a film of Si3N4(0001) [P63/m] on NiSi2(111) [Fm-3m] was studied in r2SCAN+rVV10 (remark: an idealized interface; this method failed its lab check), where its inverse interface capacitance with frozen ions equals 0.8 m²/F and its added equivalent oxide thickness with frozen ions equals 0.3 Å. Within HSE06+SOC, AlAs0.875P0.125/AlAs0.5625P0.4375 on GaAs(001) is found to have an electron barrier from the first layer into the second of -0.165 eV, a hole barrier from the first layer into the second of 0.105 eV, a theoretical first layer's gap of 1.974 eV and a theoretical second layer's gap of 1.914 eV. the Ta/CdZnTe2(110) interface was studied in r2SCAN with HSE06 band edges (remark: this method failed a lab check: a barrier's change between two contacts on one III–V crystal; this method failed a lab check: a barrier's change between two nitrides or other such compounds on Si or Ge), where its electron barrier equals 0.39 eV and its hole barrier equals 1.08 eV. a film of MgPSe3(0001) [R-3] on GaSb(110) [F-43m] was studied in r2SCAN+rVV10, where its work of separation equals 0.19 J/m², its shortest distance across equals 3.78 Å and its interface dipole equals -0.07 eV. a film of Fe2B(001) [I4/mcm] on Sb2Te3(0001) [R-3m] was studied in r2SCAN+rVV10 (remark: this method failed a lab check: work of separation), where its work of separation equals 1.75 J/m². Within r2SCAN+rVV10 with HSE06 band edges, BN(110) [F-43m] covered by NbSb2(20-1) [C2/m] (remark: this method failed a lab check: a barrier's change between two metals on one substrate) is found to have an electron barrier of 2.93 eV and a hole barrier of 2.86 eV. the TaB2/Cd2SeTe(001) interface was studied in r2SCAN with HSE06 band edges (remark: this method failed a lab check: a barrier's change between two contacts on one III–V crystal; this method failed a lab check: a barrier's change between two nitrides or other such compounds on Si or Ge), where its electron barrier equals -0.15 eV and its hole barrier equals 1.24 eV. Within r2SCAN with hybrid band edges, a-Ti0.7La0.3O1.59N0.18 deposited on Si (remark: a learned potential made the glass; this method failed its lab check) is found to have an electron barrier of 0.541 eV and a hole barrier of 2.58 eV. GeTe(110) [Fm-3m] covered by Pd7Se4(010) [P21212] was studied in r2SCAN+rVV10 with HSE06 band edges (remark: this method failed a lab check: a barrier's change between two metals on one substrate), where its electron barrier equals 0.53 eV and its hole barrier equals -0.25 eV. Within HSE06+SOC, the junction between InAs and InP grown on InAs0.5625P0.4375(110) is found to have an electron barrier from the first layer into the second of 0.318 eV, a hole barrier from the first layer into the second of 0.426 eV, a theoretical first layer's gap of 0.354 eV and a theoretical second layer's gap of 1.098 eV. In experiments on the interface of InP with InAs, the conduction band offset is 0.5 eV (InP's edge is the higher). a film of Co(0001) [P63/mmc] on CdTe(111)B [F-43m] was studied in r2SCAN+rVV10, where its shortest distance across equals 2.52 Å and its interface dipole equals -0.20 eV. a-P0.7Lu0.3O2.2 deposited on GaN was studied in dielectric-dependent PBE0 (remark: a learned potential made the glass), where its theoretical insulator gap equals 9.166 eV. the TiRu/α-Ga2O3(0001) interface was studied in r2SCAN, where its interface energy equals 0.01 J/m². Within r2SCAN with HSE06 band edges, the CoPt3/3C-SiC(100) interface (remark: this method failed its lab check) is found to have an electron barrier of 0.75 eV and a hole barrier of 1.47 eV. Within r2SCAN+rVV10 with HSE06 band edges, the 1L-SnS2/TiS2 interface (remark: this method failed a lab check: a barrier's change between two contacts, against spectra) is found to have an electron barrier of 0.846 eV and a hole barrier of 1.618 eV. Within r2SCAN+rVV10 with HSE06 band edges, LaCuOSe(100) [P4/nmm] covered by NdMg2(110) [Fd-3m] (remark: this method failed a lab check: a barrier's change between two metals on one substrate; 4f levels left out) is found to have an electron barrier of 1.28 eV and a hole barrier of 1.34 eV. a film of InGaSb2(100) [P-4m2] [zincblende (110)] on ZnAl2O4(110) [Fd-3m] was studied in r2SCAN+rVV10, where its work of separation equals 0.81 J/m², its shortest distance across equals 1.88 Å and its interface dipole equals -0.41 eV. Within r2SCAN+rVV10 with HSE06 band edges, Pnma Ni2Ge(100) on P63mc CdSe(11-20) (remark: this method failed a lab check: a barrier's change between two metals on one substrate) is found to have an electron barrier of 0.24 eV and a hole barrier of 1.22 eV. Within r2SCAN with HSE06 band edges, the Ta2B/diamond(100) interface (remark: this method failed its lab check) is found to have an electron barrier of 3.94 eV and a hole barrier of 1.35 eV. the junction between In0.6875Ga0.3125P and In0.0625Al0.375Ga0.5625P grown on GaAs(001) was studied in HSE06+SOC, where its electron barrier from the first layer into the second equals 0.044 eV, its hole barrier from the first layer into the second equals 0.114 eV, its theoretical first layer's gap equals 1.670 eV and its theoretical second layer's gap equals 1.829 eV. the junction between β-Al1.25Ga0.75O3 and β-Al0.75Ga1.25O3 grown on β-Al1.25Ga0.75O3(−201) was studied in a dielectric-dependent hybrid+SOC, where its electron barrier from the first layer into the second equals -0.488 eV, its theoretical first layer's gap equals 6.704 eV and its theoretical second layer's gap equals 6.055 eV. a film of KPrTe2(10-14) [R-3m] on Ga2AsP(100) [P-4m2] [zincblende (110)] was studied in r2SCAN+rVV10, where its work of separation equals 0.41 J/m², its shortest distance across equals 2.51 Å and its interface dipole equals -0.74 eV. the amorphous-SiO2/mostly crystalline HfO2 interface with an oxide layer of Ca and La in a 75:25 ratio was studied in r2SCAN with HSE06's opening (remark: a learned potential made the glass), where its theoretical slab gap equals 4.878 eV. a film of HfS2(0001) [P-3m1] on KPrO2(0001) [R-3m] was studied in r2SCAN+rVV10, where its work of separation equals 0.42 J/m², its shortest distance across equals 3.32 Å and its interface dipole equals 3.33 eV.